Computed values

## RhSi2 (Fm-3m)
revTPSS results
average DOS within approximately ±0.2 eV of the Fermi level: 0.324 states/eV per atom
mean Fermi speed: 8.411 10⁵ m/s

## Al7 Ru1 (Fmmm)
r²SCAN results
remark: doubtful: the average over energy may be far from the value at the Fermi level itself, and can even change the other way
average DOS within approximately ±0.2 eV of the Fermi level: 0.357 states/eV per atom

## N1 Ta1 (P-62m), under 8 GPa
r²SCAN+SOC results
average DOS within approximately ±0.2 eV of the Fermi level: 0.084 states/eV per atom

## IrRh2Al3 (P4/mmm)
GGA-PBEsol results
average DOS within approximately ±0.2 eV of the Fermi level: 0.282 states/eV per atom
G_Hill: 113.2 GPa
polycrystalline Young's modulus (Hill): 290.7 GPa
stiffness matrix element C11: 354.0 GPa
stiffness matrix element C12: 157.3 GPa
stiffness matrix element C13: 161.4 GPa

## Li1 Rh1 Te2 (P-3m1)
r²SCAN results
average DOS within approximately ±0.2 eV of the Fermi level: 0.205 states/eV per atom
mean Fermi speed: 3.065 10⁵ m/s

## Ti2TaAu (Ama2), on the lattice of Ti2VAu
r²SCAN results
remark: doubtful: the average over energy may be far from the value at the Fermi level itself, and can even change the other way
average DOS within approximately ±0.2 eV of the Fermi level: 0.604 states/eV per atom

## Al1 Ca1 Mg1 Zn2 (I-4m2), (001) in-plane biaxial strain of -0.75%
SOGGA results
average DOS within approximately ±0.2 eV of the Fermi level: 0.495 states/eV per atom
E_strain: 0.902 meV per atom
mean biaxial stress (tension positive): -0.604 GPa

## Al1 Zn3 (Cmmm)
optPBE-vdW results
remark: doubtful
average DOS within approximately ±0.2 eV of the Fermi level: 0.289 states/eV per atom

## F6 Li1 Tc1 (Fm-3m)
r²SCAN results
average DOS within approximately ±0.2 eV of the Fermi level: 1.705 states/eV per atom

## Al2 Au1 Y1 Zn1 (I4mm)
N12 results
average DOS within approximately ±0.2 eV of the Fermi level: 0.414 states/eV per atom

## Ni1 Ti2 (I4/mmm)
WC results
average DOS within approximately ±0.2 eV of the Fermi level: 0.779 states/eV per atom
mean Fermi speed: 3.357 10⁵ m/s

## Li5 Pt1 (P-62m)
HISS+SOC results
average DOS within approximately ±0.2 eV of the Fermi level: 0.235 states/eV per atom

## alpha-Ca, +1.5% axial strain in the [111] direction
HSE results
average DOS within approximately ±0.2 eV of the Fermi level: 0.955 states/eV per atom
mean Fermi speed: 5.625 10⁵ m/s

## B1 CdSe, (001) biaxial strain, ε∥ = +2%, ε⊥ = 0
WC results
average DOS within approximately ±0.2 eV of the Fermi level: 0.339 states/eV per atom
mean Fermi speed: 3.939 10⁵ m/s

## Al1 Mo2 N4 Zr1 (P3m1), constrained to the WMo2AlN4 lattice
MS1 results
average DOS within approximately ±0.2 eV of the Fermi level: 0.478 states/eV per atom

## Sc3Pd2Pt (P4/mmm)
HSE results
average DOS within approximately ±0.2 eV of the Fermi level: 0.456 states/eV per atom

## Mo4 Ta1 Ti3 (Pmmm)
r²SCAN+SOC results
remark: doubtful
average DOS within approximately ±0.2 eV of the Fermi level: 1.486 states/eV per atom

## Cu1 Ga1 Rh2 (Fm-3m)
LDA+SOC results
average DOS within approximately ±0.2 eV of the Fermi level: 0.998 states/eV per atom
mean Fermi speed: 3.381 10⁵ m/s

## Mo2 Ru1 Ti1 (I4/mmm), constrained to the TiTa2Ru lattice
GGA-PBEsol results
average DOS within approximately ±0.2 eV of the Fermi level: 0.578 states/eV per atom

## SrCuGe3 (I4mm)
r²SCAN results
average DOS within approximately ±0.2 eV of the Fermi level: 0.212 states/eV per atom
intraband plasma frequency ωp (isotropic average): 5.274 eV
ab-plane unscreened plasma frequency: 6.256 eV
c-axis Drude plasma frequency: 2.273 eV
direction-averaged ρλ: 19.60 10⁻¹⁶ Ω m²
basal-plane ρλ: 14.30 10⁻¹⁶ Ω m²

## Mg1 Pd1 Pt1 Si1 (Pmmm)
r²SCAN results
average DOS within approximately ±0.2 eV of the Fermi level: 0.389 states/eV per atom
mean Fermi speed: 7.299 10⁵ m/s
intraband plasma frequency ωp (isotropic average): 6.973 eV
direction-averaged ρλ: 9.414 10⁻¹⁶ Ω m²

## Al1 Ir1 Mo1 W1 (Pmmm)
LDA results
average DOS within approximately ±0.2 eV of the Fermi level: 0.480 states/eV per atom

## CrB-type YGe, +2.4% shear deformation between [010] and [100]
WC results
average DOS within approximately ±0.2 eV of the Fermi level: 0.515 states/eV per atom
mean Fermi speed: 4.478 10⁵ m/s

## Br2 Cl4 Mo1 Rb2 (I4/mmm)
GGA-PBEsol results
average DOS within approximately ±0.2 eV of the Fermi level: 0.611 states/eV per atom
spin polarization near the Fermi level: 100 %
maximum atom-resolved spin moment: 1.427 Bohr magnetons

## Al2 Pd1 (Fm-3m), (001) in-plane biaxial strain of +1.2%
GGA-PBEsol results
average DOS within approximately ±0.2 eV of the Fermi level: 0.387 states/eV per atom
mean Fermi speed: 10.51 10⁵ m/s
E_strain: 2.266 meV per atom
mean biaxial stress (tension positive): 1.759 GPa

## Al3 Bi2 P1 (P3m1)
vdW-DF3-opt1 results
average DOS within approximately ±0.2 eV of the Fermi level: 0.052 states/eV per atom

## Fr2ZnF5 (P4/mmm), +1% uniaxial strain along [110]
r²SCAN results
remark: doubtful: the average over energy may be far from the value at the Fermi level itself, and can even change the other way
average DOS within approximately ±0.2 eV of the Fermi level: 0.881 states/eV per atom

## Cu2 La1 Mg1 (Fm-3m), (111) biaxial strain, ε∥ = +3.6%, ε⊥ = 0
HSE12s results
average DOS within approximately ±0.2 eV of the Fermi level: 0.801 states/eV per atom
mean Fermi speed: 4.217 10⁵ m/s
mean biaxial stress (tension positive): 3.241 GPa

## As1 Cu3 S4 (P-43m), (111) in-plane biaxial strain of +1%
GGA-PBEsol results
average DOS within approximately ±0.2 eV of the Fermi level: 0.331 states/eV per atom
E_strain: 1.506 meV per atom
mean biaxial stress (tension positive): 1.355 GPa

## Ag1 Al1 Cu1 (P-3m1)
WC results
average DOS within approximately ±0.2 eV of the Fermi level: 0.227 states/eV per atom

## C4 V3 W1 (P-6m2)
r²SCAN+D3(BJ)-ATM results
average DOS within approximately ±0.2 eV of the Fermi level: 0.780 states/eV per atom

## Mg1 Ni2 Y2 (Immm), under 1.5 GPa
GGA-PBEsol results
average DOS within approximately ±0.2 eV of the Fermi level: 0.759 states/eV per atom